Calculated properties

compound  space group  system  method  DOS near E_F (about ±0.2 eV) [states/eV per atom]  avg. Fermi velocity v_F [10⁵ m/s]
NbVP2  Imm2  -4.5% biaxial strain in the (001) plane, other dimensions held  DFT (PBEsol)  0.261  2.862
NbTaC2  P4/mmm  -  LDA (VWN)  0.342  8.519